Computed values

Calculations on LiCrGeO4 [Imma] (element: Li) with r²SCAN+U yield a calculated band gap after complete Li removal of 0.92 eV.